Simulation summary

At the HSE06 + SOC level, Ag2 Ca1 Si1 Te4 [#121] shows an electrical conductivity per relaxation time σ/τ of the undoped material at 900 K of 4.8e-05 ×10¹⁸ per Ω m s. According to r2SCAN+rVV10, Cs1 Lu1 S2 [#166] (temp. 300 K) has a percentage ratio of third-order to harmonic forces under classical thermal sampling of 20, a percentage contribution of four-phonon processes to the scattering of heat-carrying phonons of 14 and a 100 × κ_C/(κ_P + κ_C) of 2. According to r²SCAN, La4MnOS6 [P63mc] (at 300 K) has a lattice thermal conductivity along the a axis of 0.52 W/m-K, a phonon thermal conductivity along b of 0.52 W/m-K and a κ_L,c of 0.73 W/m-K. At the r2SCAN+rVV10 level, Ag2MgSnTe4 [I-4] (at 300 K) shows a median free path of the heat carriers of 55 nm, a κ-weighted median phonon speed of 1.4 km/s and a median relaxation time of heat-carrying phonons of 35 ps. According to r²SCAN, MnAl12 [Im-3] has an enthalpy of formation of -0.1 eV per atom. According to r²SCAN, Al1 Ca3 N3 [#64] has a Ca root mean square displacement (1D RMSD) at 298 K of 0.088 Å, an Al root mean square displacement (1D RMSD) at 298 K of 0.072 Å and a N root mean square displacement (1D RMSD) at 298 K of 0.086 Å. According to r²SCAN, MgZrTeO6 [P-31c] (at 300 K) has an intragrain lattice thermal conductivity along a for a grain size of 100 nm of 3.7 W/m-K, a b-axis κ_ph within one 100 nm crystallite of 3.7 W/m-K and a c-axis κ_ph within one 100 nm crystallite of 2.4 W/m-K. At the r2SCAN+U+rVV10 level, Cl7 Se1 Ti3 [#143] (temp. 300 K) shows a median free path of the heat carriers of 27 nm, a κ-weighted median phonon speed of 2.3 km/s and a median relaxation time of heat-carrying phonons of 11 ps.